Computed values

Task: estimate the r2SCAN meta-GGA result for a Zn atom (bonded to 4 O; 3.44 Å from the defect) at an O vacancy holding one H (charge -1; as H on metal; the missing O was bonded to 4 Zn; nearest metals Zn at 1.4 Å, Zn at 1.6 Å, Zn at 1.8 Å, Zn at 2.2 Å and Zn at 3.6 Å) in amorphous gallium zinc oxide with an atomic Ga:Zn ratio of 1:5 (remark: such values missed their lab check; a learned potential made the glass; metals trap two of the electrons, and in HSE06 such forms are almost never as stable as charge +1).
Answer: ⁶⁷Zn quadrupolar coupling constant C_Q -13.4 MHz and asymmetry parameter of the nuclear quadrupole interaction 0.84

Q: What does transition-state theory on rev-vdW-DF2//r2SCAN+rVV10 give for the reaction Hf(NMe2)4 → Hf(NMe2)3* + NMe2* (Hf(NMe2)4 = tetrakis(dimethylamido)hafnium) at a full inhibitor layer of methanethiol (bound by MeSH → CH3S* + ½ H2; 6.3 per nm²) on Ru (0001), bare (in-plane cell area 1.57 nm², pressure of the gas 10 Pa) (remark: not checked against measurements; an unconfirmed saddle; the inhibitors move aside, over an unknown barrier; the product can fall back, so it assumes a further step that takes 1 s; with estimated vibrations)?
A: The log10 of the net turnover frequency in s⁻¹ at 150 °C, neglecting competing reactions is -35.7, the log10 of the net turnover frequency in s⁻¹ at 250 °C, neglecting competing reactions is -32.7 and the log10 of the net turnover frequency in s⁻¹ at 350 °C, neglecting competing reactions is -30.6.

Q: What does ωB97X-D3(BJ) give for gaseous GeCl2 (name: germanium dichloride)?
A: The Ge–Cl distance (center to ligand) is 2.172 Å and the Cl–Ge–Cl angle is 99 °.

Q: What does r2SCAN+rVV10 give for the band of the rock of CH3 bonded to C (mixed with the C-C stretch of CH3 bonded to C; rock of CH3 bonded to N; the 2nd highest in wavenumber of 4 such; 5 modes per cell) at the reacting site after the step Hf(NEtMe)4 → Hf(NEtMe)3* + NEtMe* on bare p(2x2) Si(100) slab with buckled Si–Si dimers (1.2 nm² supercell) (remark: the product may have lower forms)?
A: The ω<sub>harm</sub> (lowest mode of the band) is 1068 cm^-1, the harmonic wave number of the uppermost mode in the band is 1102 cm^-1, the ω<sub>harm</sub> for an E-field along the surface normal is 1071 cm^-1 and the ν̃_harm for in-plane polarised light is 1091 cm^-1.

Task: estimate the r2SCAN with spin–orbit coupling result for ScNiGa<sub>2</sub> in Cmcm, no. 63 (geometry optimized at the r²SCAN level, axis convention a < c < b).
Answer: resistivity–mean free path product for transport along a, constant-λ approximation 11.3 ×10⁻¹⁶ Ω m², (ρ₀λ)_b, constant mean free path 18.4 ×10⁻¹⁶ Ω m², ρλ along the c axis at constant λ 20.2 ×10⁻¹⁶ Ω m² and constant-mean-free-path ρλ (harmonic mean over the three principal axes) 15.6 ×10⁻¹⁶ Ω m²

Task: estimate the r2SCAN + a Boltzmann size-effect model result for MoP (molybdenum phosphide) in P-6m2, no. 187 (single-crystalline, (10-11) top surface, I ∥ [-12-10], specularity parameter p = 0 at all surfaces) (remark: not checked against measurements; its bulk resistivity comes from a calculation that missed its lab check).
Answer: resistivity at 295 K for a film thickness of 5 nm 24.2 μΩ-cm, resistivity at 295 K for a film thickness of 10 nm 18.4 μΩ-cm and resistivity at 295 K for a film thickness of 20 nm 15.3 μΩ-cm

Q: What does ωB97M-V/C-PCM//B3LYP-D4 give for the aqueous cleavage of the Si-O bond of Si(OH)3-OH by two HF (3 further explicit waters, etchant at 1 mol/L, its parts already together, associative path) (remark: this method missed its lab check)?
A: The maximum Gibbs energy rise from the reactants or any minimum to a later transition state at 25 °C is 62.6 kJ mol⁻¹ and the lg(k/s⁻¹) per bond from Eyring theory at 25 °C and c(preassociated etchant) = 1 mol/L is 1.8.

Task: estimate the r2SCAN+rVV10 result for the band of the Si-C stretch of CH3 bonded to Si (mixed with the rock of CH3 bonded to Si; 2 modes per cell) at the reacting site after the step O-H* + SiMe3(NMe2) → O-SiMe3* + HNMe2 on 4H-SiC(0001), with one OH on each top Si atom (1.0 nm² cell) (remark: an idealized termination; the product may have lower forms).
Answer: ω<sub>harm</sub> (lowest mode of the band) 670 cm^-1 and harmonic wave number of the uppermost mode in the band 680 cm^-1

Q: What does DFT (PBEsol) give for the Σ75 (7-51)[11-2] symmetric tilt grain boundary in bcc Mo (remark: the same calculation in r2SCAN missed its lab check)?
A: The GBE (grain boundary energy) is 2.014 J/m².

Task: estimate the r2SCAN-D4//PBE0-D3(BJ) result for the gas-phase reaction B(tBu)Cl2 → BHCl2 + Me2C=CH2 (remark: the same calculation in ωB97M-V missed its lab check).
Answer: enthalpy of activation at 298 K (one step) 159.9 kJ mol⁻¹

Task: estimate the r2SCAN ΔSCF on r2SCAN+rVV10 geometries result for a surface O atom (bonded to Si, and to Si of the adsorbate; 0.4 Å below the adsorbate-free surface's top heavy atom) beside the adsorbed product of the step O-H* + SiH2(NHtBu)2 → O-SiH2(NHtBu)* + tBuNH2 on amorphous SiO<sub>2</sub> with a surface OH density of 4.1 nm⁻² (surface coverage 0.69 nm⁻²) (remark: its lab check passed, but had no case like this; one small patch, and a learned potential made the glass; the surface is metastable, as it has a lower form; the product may have lower forms).
Answer: BE(O 1s) relative to E<sub>vac</sub> of the surface prior to adsorption (single-line experimental calibration) 538.03 eV, ΔBE(O 1s) vs. the substrate peak -0.17 eV, O 1s BE shift from the substrate line (initial-state part only) -0.22 eV and relaxation contribution to the O 1s chemical shift with respect to the substrate peak 0.05 eV

Task: estimate the r2SCAN meta-GGA result for an aluminum–hafnium defect pair (AlGa–HfIn) in InGaZnO<sub>4</sub> (IGZO) in P2/m, no. 10 (row-ordered Ga/Zn, charge state +1, at the In site coordinated by 6 O (2.17–2.23 Å)) (remark: such values missed their lab check).
Answer: initial-state O 1s core-level binding energy shift relative to the pristine crystal for an atom 3.9 Å from the defect center 0.18 eV, initial-state O 1s core-level shift (CLS) in binding energy vs. pristine bulk, mean over 2 atoms 4.3 Å from the defect centre 0.69 eV and initial-state O 1s core-level binding energy shift relative to the pristine crystal for an atom 5.9 Å from the defect center 0.54 eV

Q: What does ωB97M-V without VV10//ωB97X-D3(BJ) give for gaseous Ga(acac)3 (name: tris(acetylacetonato)gallium)?
A: The magnitude of the dipole moment is 0.11 D.

Q: What does ωB97M(2)//PBE0-D3(BJ) give for the gas-phase reaction CH3OH → HCHO + H2 (remark: the same calculation in ωB97M-V missed its lab check on main-group barriers)?
A: The activation enthalpy at 298 K (one step) is 377.9 kJ mol⁻¹.

Q: What does ωB97M-V//ωB97X-D3(BJ) give for the gas-phase dissociation HfCl4(NCMe)⁺ → HfCl4 + MeCN⁺ (NCMe: acetonitrile) (remark: not checked against measurements)?
A: The dissociation energy at 0 K is 2.95 eV.

Q: What does r2SCAN meta-GGA give for intergranular diffusion of In along the Σ5 (310)[001] symmetrical tilt boundary in fcc Cu (remark: this method missed its lab check)?
A: The segregation energy relative to the most stable site in bulk Cu (negative = favourable) is -1.05 eV.

Task: estimate the r2SCAN meta-GGA result for an O atom (bonded to 4 In; 2.66 Å from the defect) at interstitial H (charge -1; as a hydroxyl; nearest metals In at 2.3 Å, In at 2.4 Å, In at 2.4 Å, In at 2.8 Å and In at 2.9 Å) in amorphous In-Ga-Zn oxide (In:Ga:Zn = 3:1:2) (remark: not checked against measurements; a learned potential made the glass; it may ionize in a larger cell; metals trap two of the electrons, and in HSE06 such forms are almost never as stable as charge +1; without the cell's charged background, about 0.2 eV higher per unit of positive charge; with the core hole its sign may differ).
Answer: initial-state ΔBE(O 1s) vs. the O mean in the defect-free film -0.17 eV and initial-state O 1s core-level binding energy shift relative to the same atom in the defect-free structure -0.03 eV

Task: estimate the rev-vdW-DF2 result for a 2-atom Ir cluster on bare β-Si3N4(0001) (lowest form found, unreacted with the surface) (remark: the same calculation in r2SCAN+rVV10 missed its lab check; the surface is metastable, as it has a lower form).
Answer: cluster binding energy per atom vs. separated adatoms on the surface (positive = bound) 0.40 eV, energy to remove one atom from the cluster as an isolated adatom 0.80 eV, excess energy per atom relative to the bulk metal 1.09 eV and cluster binding energy per atom with respect to atoms in vacuum (> 0 if bound) 6.62 eV

Q: What does r2SCAN-D4//ωB97X-D3(BJ) give for the gas-phase ligand exchange TaF5 + Al(CH3)3 → Ta(CH3)F4 + Al(CH3)2F (remark: not checked against measurements)?
A: The ΔH<sub>r</sub>(T = 298 K) is -31.9 kJ mol⁻¹.

Task: estimate the HSE06 hybrid DFT result for Ga substituting for Se in free-standing monolayer 2H-MoSe<sub>2</sub> (remark: such values missed their lab check).
Answer: E(+1/0) - E<sub>VBM</sub> 0.34 eV, E<sub>CBM</sub> - E(+1/0) 1.63 eV, (+1/0) charge transition level relative to the vacuum level -5.38 eV, E(0/-1) - E<sub>VBM</sub> 1.13 eV, E<sub>CBM</sub> - E(0/-1) 0.85 eV and (0/-1) charge transition level relative to the vacuum level -4.59 eV

Task: estimate the r2SCAN + a Boltzmann size-effect model result for CaCu<sub>2</sub>Si<sub>2</sub> in I4/mmm, no. 139 (single-crystalline, (101) top surface, I ∥ [010], specularity parameter p = 0 at all surfaces) (remark: not checked against measurements; its bulk resistivity comes from a calculation that missed its lab check).
Answer: electrical resistivity at T = 295 K for a square cross-section interconnect line with 5 nm width 40.3 μΩ-cm, electrical resistivity at T = 295 K for a square cross-section interconnect line with 10 nm width 24.6 μΩ-cm and electrical resistivity at T = 295 K for a square cross-section interconnect line with 20 nm width 16.7 μΩ-cm

Task: estimate the HSE06 hybrid DFT result for Hf on Zn's site in zinc-blende ZnSe in F-43m.
Answer: free-to-bound emission linewidth at 300 K (hole capture in charge state +1) 0.31 eV

Task: estimate the transition-state theory on CCSD(T)//PBE0-D3(BJ) result for the gas-phase reaction BiH2(SMe) → BiH + MeSH (remark: not checked against measurements; the products need a change of spin).
Answer: decadic logarithm of k∞ in s⁻¹ at a temperature of 200 °C 0.5, decadic logarithm of k∞ in s⁻¹ at a temperature of 300 °C 2.7 and decadic logarithm of k∞ in s⁻¹ at a temperature of 400 °C 4.3

Task: estimate the HSE06 on r2SCAN+rVV10 geometries result for substitutional Zr on the Al site at the 180° domain wall lying in the (10-10) plane of wurtzite AlN (IDB* zigzag wall, q = +1, 93 Å² of wall per defect, wall kept planar as it moves) (remark: not checked against measurements; uncorrected for its images' field, which can attract the wall).
Answer: migration barrier for the domain-wall step through the defect, easier direction 2.786 eV, E<sub>b</sub> (wall step through the defect, harder direction) 2.786 eV, overall DW propagation barrier across the defect site (easier direction) 3.137 eV and overall energy barrier for the domain wall to pass the defect, harder direction 3.155 eV

Task: estimate the HSE06 on r2SCAN geometries result for an O atom (bonded to 2 In, 1 Ga and 1 Zn; 3.84 Å from the defect) at an O vacancy holding one H (charge +1; as H on metal; the missing O was bonded to 2 In and 1 Zn; nearest metals In at 1.9 Å, In at 2.2 Å, Zn at 3.0 Å, Ga at 3.2 Å and In at 3.7 Å) in amorphous In-Ga-Zn oxide (In:Ga:Zn = 3:1:1) (remark: such values missed their lab check; a learned potential made the glass; includes a lasting rearrangement of the glass).
Answer: C_Q(¹⁷O) -3.87 MHz

Q: What does ωB97M-V//ωB97X-D3(BJ) give for gaseous RuH2(CO)4 (name: tetracarbonyldihydridoruthenium)?
A: The C 2p character of the excess-electron orbital in the relaxed anion is 47 %, the O 2p character of the excess-electron orbital in the relaxed anion is 24 %, the Ru 4d character of the excess-electron orbital in the relaxed anion is 13 %, the C 2s character of the excess-electron orbital in the relaxed anion is 9 %, the fraction of the relaxed anion's excess-electron orbital outside the occupied free-atom shells is 5 % and the RMS radius of the excess-electron orbital in the relaxed anion is 1.9 Å.

Q: What does transition-state theory on optB88-vdW//r2SCAN+rVV10 give for the reaction MoCl5 → MoCl4* + Cl* at a full inhibitor layer of acetylacetone (enol) (bound by Hacac → C5H7O2* + ½ H2; 3.4 per nm²) on bare TiN(100) (1.78 nm² cell, gas at 10 Pa) (remark: not checked against measurements; each molecule is taken to wait as the bound ion; the adsorbed precursor is ionized, so this holds only at about one per cell; with estimated vibrations)?
A: The activation energy of the reaction from the adsorbed state, from the local Arrhenius slope at 400 °C is 1.36 eV, the lg(k/s⁻¹) for the reaction starting from the adsorbed state, 400 °C is 0.6 and the log10 of the gross forward rate per site in s⁻¹ at 400 °C, not corrected for the reverse reaction is 0.6.

Task: estimate the r2SCAN+rVV10 result for monoclinic (P21/c) ZrO2 with Y on 6.25% of the cation sites and Ta on 6.25% of the cation sites (stress-free, one quasi-random Zr28Y2Ta2O64 cell) (remark: not checked against measurements).
Answer: calculated band gap (counting any defect levels) 4.03 eV

Task: estimate the ωB97M-V//ωB97X-D3(BJ) result for the gas-phase dissociative electron attachment e⁻ + GeH2(PMe3) → GeH(PMe3) + H⁻ (remark: not checked against measurements).
Answer: 0 K thermochemical threshold energy 2.19 eV

Task: estimate the r2SCAN-D4//ωB97X-D3(BJ) result for dissociative electron ionisation of an isolated ZrCl<sub>2</sub> molecule giving neutral ZrCl, Cl⁺ and 2 outgoing electrons (remark: not checked against measurements; a ground state's spin is unsure).
Answer: 0 K thermochemical threshold energy 18.31 eV

Q: What does scalar-relativistic r2SCAN give for a single gas-phase pair of neutral Al and Tc atoms (lowest electronic state found, unrestricted calculation)?
A: The ⟨S²⟩ at 1.1 Å is 0.00, the ⟨S²⟩ at 1.2 Å is 2.01, the ⟨S²⟩ at 1.3 Å is 2.01, the ⟨S²⟩ at 1.4 Å is 2.01, the ⟨S²⟩ at 1.5 Å is 6.03 and the ⟨S²⟩ at 1.6 Å is 6.04.

Task: estimate the ωB97X-D3(BJ) result for gaseous FeH(CO)2 (name: dicarbonylhydridoiron) (remark: a ground state's spin is unsure).
Answer: R_Fe–H 1.636 Å, length of the shortest bond between central Fe and ligand C 1.922 Å, maximum Fe–C distance (central atom to ligand) 1.959 Å, C–Fe–C angle 112 °, min ∠C-Fe-H 105 ° and maximum bond angle θ(C-Fe-H) 143 °